Calculated properties

Task: estimate the BEEF-vdW result for a neutral W-on-Nb antisite in TaNbW2C3 (space group R3m) (28-atom cell, from the pure elements) (remark: doubtful: it includes the strain energy of another functional's geometry).
Answer: defect formation enthalpy ΔH$_{f}$ 0.89 eV

Task: estimate the DFT-PBEsol result for a neutral platinum monovacancy (VPt) in Zr$_{2}$PtGa$_{2}$ (space group P4/mbm) (30-atom cell, from the pure elements).
Answer: defect formation enthalpy ΔH$_{f}$ 3.91 eV

Task: estimate the SevenNet-0 (machine-learned potential) result for a neutral rhodium antisite on the titanium site (RhTi) in TiRh$_{7}$ (space group Fm$\bar{3}$m) (32-atom cell, Ti-rich).
Answer: defect formation enthalpy ΔH$_{f}$ 3.26 eV

Q: What does DFT-PBEsol give for a neutral magnesium monovacancy (VMg) (site 1 of 2) in Mg$_{3}$Pb$_{4}$Se$_{7}$ (space group C2/m) (42-atom cell, from the pure elements)?
A: The defect formation enthalpy ΔH$_{f}$ is 3.01 eV.

Task: estimate the hybrid DFT (HSE06) result for a neutral B interstitial in Pt8Ag (space group I4/mmm) (27-atom cell, Pt-rich) (remark: doubtful: it includes the strain energy of another functional's geometry).
Answer: defect formation enthalpy ΔH$_{f}$ -0.79 eV

Q: What does r2SCAN+SOC give for a neutral Pt vacancy (10-fold site) in LaPt3Sn (space group P4mm) (30-atom cell, from the pure elements) (remark: doubtful: it includes the strain energy of another functional's geometry)?
A: The defect formation enthalpy ΔH$_{f}$ is 1.53 eV.

Q: What does hybrid DFT (HSE06) give for a neutral indium monovacancy (VIn) in Y$_{6}$In$_{2}$NO (space group Fm$\bar{3}$m) (40-atom cell, from the pure elements) (remark: doubtful: it includes the strain energy of another functional's geometry)?
A: The defect formation enthalpy ΔH$_{f}$ is 4.14 eV.

Task: estimate the DFT-PBEsol result for a neutral barium monovacancy (VBa) in Ba$_{3}$Bi$_{4}$O$_{12}$ (space group Im$\bar{3}$) (38-atom cell, from the pure elements).
Answer: defect formation enthalpy ΔH$_{f}$ 7.97 eV

Task: estimate the TM result for a neutral carbon monovacancy (VC) in Ta$_{2}$W$_{4}$CN$_{5}$ (space group P3m1) (48-atom cell, from the pure elements) (remark: doubtful: it includes the strain energy of another functional's geometry).
Answer: defect formation enthalpy ΔH$_{f}$ 1.66 eV

Q: What does DFT-PBEsol give for a neutral tellurium antisite on the cadmium site (TeCd) (site 1 of 5) in Cd$_{5}$Zn$_{2}$Te$_{7}$ (space group R3m) (42-atom cell, from the pure elements)?
A: The defect formation enthalpy ΔH$_{f}$ is 2.21 eV.

Task: estimate the DFT (r2SCAN) result for a neutral strontium monovacancy (VSr) in ordered Ba$_{0.75}$Sr$_{0.25}$ (space group Cmcm) (32-atom cell, Sr-rich).
Answer: defect formation enthalpy ΔH$_{f}$ 1.06 eV

Q: What does PET-OMat-S (machine-learned potential) give for a neutral Ca vacancy in Ca2Pt3Zn (space group R-3m) (24-atom cell, from the pure elements)?
A: The defect formation enthalpy ΔH$_{f}$ is 1.90 eV.

Task: estimate the DFT (r2SCAN) result for a neutral iridium monovacancy (VIr) in BaIr$_{2}$BP (space group I4mm) (25-atom cell, from the pure elements).
Answer: defect formation enthalpy ΔH$_{f}$ 2.36 eV

Q: What does DFT-PBEsol give for a neutral aluminum monovacancy (VAl) (site 5 of 6) in Al$_{3}$As$_{2}$Sb (space group P1) (24-atom cell, from the pure elements) (remark: doubtful)?
A: The defect formation enthalpy ΔH$_{f}$ is 3.59 eV.

Q: What does rVV10 give for neutral oxygen in an interstitial position (O$_{\mathrm{i}}$) in Mo$_{4}$S$_{3}$Se$_{2}$Te$_{3}$ (space group Pm) (24-atom cell, from the pure elements)?
A: The defect formation enthalpy ΔH$_{f}$ is 0.45 eV.

Task: estimate the vdW-DF result for a neutral tin self-interstitial (Sn$_{\mathrm{i}}$) in Au$_{2}$CuSn$_{3}$ (space group P312) (36-atom cell, from the pure elements) (remark: doubtful: it includes the strain energy of another functional's geometry).
Answer: defect formation enthalpy ΔH$_{f}$ 2.27 eV

Q: What does DFT (r2SCAN) give for a neutral aluminum antisite on the germanium site (AlGe) in Ni$_{9}$AlGe$_{2}$ (space group P4/mmm) (48-atom cell, from the pure elements)?
A: The defect formation enthalpy ΔH$_{f}$ is -0.69 eV.

Q: What does r2SCAN-L give for a neutral tantalum monovacancy (v$_{\mathrm{Ta}}$) (site 1 of 2) in HfTa$_{4}$VC$_{4}$ (space group P2/m) (30-atom cell, from the pure elements) (remark: doubtful: it includes the strain energy of another functional's geometry)?
A: The defect formation enthalpy ΔH$_{f}$ is 5.18 eV.

Q: What does DFT-PBEsol give for a neutral phosphorus antisite on the copper site (PCu) (7-fold site) in La$_{2}$Cu$_{6}$P$_{3}$ (space group P31m) (33-atom cell, from the pure elements)?
A: The defect formation enthalpy ΔH$_{f}$ is 0.29 eV.

Q: What does r2SCAN+rVV10 give for a neutral Cu interstitial in BaSr2CrF8 (space group P-1) (36-atom cell, from the pure elements)?
A: The defect formation enthalpy ΔH$_{f}$ is 2.95 eV.

Q: What does DFT-PBEsol give for a neutral Mo-on-Pd antisite in Ti2MoPd (space group Fm-3m) (32-atom cell, from the pure elements)?
A: The defect formation enthalpy ΔH$_{f}$ is 1.35 eV.

Q: What does optB88-vdW give for a neutral Hf vacancy (next to 3 Se and 3 Te) in a sheet of Hf2TiSe4Te2 (27-atom cell, from the pure elements) (remark: doubtful: it includes the strain energy of another functional's geometry)?
A: The defect formation enthalpy ΔH$_{f}$ is 4.95 eV.

Task: estimate the r2SCAN+SOC result for a neutral indium monovacancy (VIn) (site 2 of 3) in In$_{3}$Ga$_{5}$P$_{7}$As (space group Cm) (32-atom cell, from the pure elements) (remark: doubtful: it includes the strain energy of another functional's geometry).
Answer: defect formation enthalpy ΔH$_{f}$ 4.27 eV

Task: estimate the hybrid DFT (HSE06) result for a neutral palladium antisite on the selenium site (PdSe) (site 3 of 3) in Ta$_{2}$PdSe$_{6}$ (space group C2/m) (27-atom cell, from the pure elements) (remark: doubtful: it includes the strain energy of another functional's geometry).
Answer: defect formation enthalpy ΔH$_{f}$ 1.14 eV

Q: What does PET-MAD-S 1.6 (machine-learned potential) give for a neutral Ta vacancy (site 2 of 2) in Ta4InC2P (space group P-6m2) (32-atom cell, from the pure elements)?
A: The defect formation enthalpy ΔH$_{f}$ is 2.46 eV.

Task: estimate the WC result for a neutral selenium antisite on the tellurium site (SeTe) (site 1 of 2) in Sc$_{6}$Si$_{2}$Te$_{3}$Se (space group P$\bar{1}$) (36-atom cell, from the pure elements) (remark: doubtful: it includes the strain energy of another functional's geometry).
Answer: defect formation enthalpy ΔH$_{f}$ -0.85 eV

Q: What does DFT (r2SCAN) give for a neutral indium self-interstitial (In$_{\mathrm{i}}$) in InB$_{4}$PSb$_{4}$ (space group I$\bar{4}$) (30-atom cell, from the pure elements)?
A: The defect formation enthalpy ΔH$_{f}$ is 4.64 eV.

Task: estimate the DFT (r2SCAN) result for a neutral P vacancy (site 1 of 3) in Ga4Al2P3Sb3 (space group Pm) (24-atom cell, from the pure elements).
Answer: defect formation enthalpy ΔH$_{f}$ 3.38 eV

Q: What does DFT (r2SCAN) give for neutral lithium in an interstitial position (Li$_{\mathrm{i}}$) in KLaTi$_{2}$O$_{6}$ (space group P4/mmm) (40-atom cell, from the pure elements)?
A: The defect formation enthalpy ΔH$_{f}$ is 0.69 eV.

Task: estimate the SevenNet-l3i5 (machine-learned potential) result for a neutral cobalt antisite on the platinum site (CoPt) in Fe$_{2}$Co$_{2}$PtNi (space group P3m1) (36-atom cell, from the pure elements).
Answer: defect formation enthalpy ΔH$_{f}$ 0.97 eV

Task: estimate the DFT (r2SCAN) result for a neutral gold self-interstitial (Au$_{\mathrm{i}}$) in Au$_{3}$In (space group Pm$\bar{3}$m) (32-atom cell, Au-rich) (remark: doubtful).
Answer: defect formation enthalpy ΔH$_{f}$ 1.63 eV

Task: estimate the r2SCAN+rVV10 result for a neutral tin monovacancy (VSn) in CuSnBiSe$_{3}$ (space group P2$_{1}$/m) (24-atom cell, from the pure elements).
Answer: defect formation enthalpy ΔH$_{f}$ 0.71 eV